| formula | symmetry | functional | shear modulus [GPa] | Young modulus [GPa] |
|---|---|---|---|---|
| NiZnGa | P42/mmc | DFT (r2SCAN) | 57 | 148 |
| CdAlBiTe | R3m | DFT (r2SCAN) | 20 | 51 |
| MoZn3 | Pm-3m | DFT (r2SCAN) | 89 | 223 |
| MgZn3O4 | Cm | r2SCAN+rVV10 | 42 | 116 |
| Ti2Pt3 | Cmcm | DFT (r2SCAN) | 58 | 159 |
| Cu2ZnSiSeS3 | Cm | DFT (r2SCAN) | 36 | 96 |
| AgSn2Sb3 | Cc | DFT (r2SCAN) | 18 | 48 |
| AgCd2GaTe4 | Cm | r2SCAN+rVV10 | 14 | 38 |